Computed values

an unsupported (110) nanosheet comprising 4 cationic layers of orthorhombic Pbcn-ZrO2 (indexed on a 5.0 × 5.6 × 5.2 Å cell, with 2 H2O taken up on each face per 39 Å² cell) was studied in r2SCAN+rVV10 (remark: not checked against measurements; the Pbcn crystal isn't quite a minimum; it may have no barrier to the lower form; only metastable), where its spacing between cation layers 1 and 2 (counted from the surface, mean of both faces) equals 3.607 Å and its spacing between cation layers 2 and 3 (counted from the surface, mean of both faces) equals 3.640 Å. Within r2SCAN+rVV10, a free-standing (101) slab of polar orthorhombic (Pca21) HfO2 with 12 cation layers (polar axis c, with 1 × (OH⁻ added on the positive face and H⁺ added on the negative face) per 36 Å² cell) (remark: not checked against measurements) is found to have a spacing between cation layers 1 and 2 (counted from the polarization's positive face) of 1.640 Å, a spacing between cation layers 2 and 3 (counted from the polarization's positive face) of 1.834 Å, a spacing between cation layers 3 and 4 (counted from the polarization's positive face) of 1.822 Å, a spacing between cation layers 4 and 5 (counted from the polarization's positive face) of 1.806 Å, a spacing between cation layers 5 and 6 (counted from the polarization's positive face) of 1.806 Å and a spacing between cation layers 6 and 7 (counted from the polarization's positive face) of 1.814 Å. Within r2SCAN+rVV10, a free-standing (010) slab of polar orthorhombic (Pca21) Hf0.5Zr0.5O2 with 2 cation layers (polar axis c, Hf and Zr in alternate planes, in-plane lattice relaxed, with areas as cut, bare) (remark: not checked against measurements; the film left that phase as it relaxed, and what it became depends on the search) is found to have a spacing between cation layers 1 and 2 (counted from the surface, mean of both faces) of 2.102 Å. a free-standing (101)-oriented anatase TiO2 film (I41/amd, 4 cation layers thick) (2×1 cell, with 1 NH3 taken up on each face per 39 Å² cell) was studied in r2SCAN+rVV10 (remark: not checked against measurements; sensitive to the arrangement of H), where its spacing between cation layers 1 and 2 (counted from the face with the higher vacuum level) equals 3.517 Å, its spacing between cation layers 2 and 3 (counted from the face with the higher vacuum level) equals 3.493 Å and its spacing between cation layers 3 and 4 (counted from the face with the higher vacuum level) equals 3.516 Å.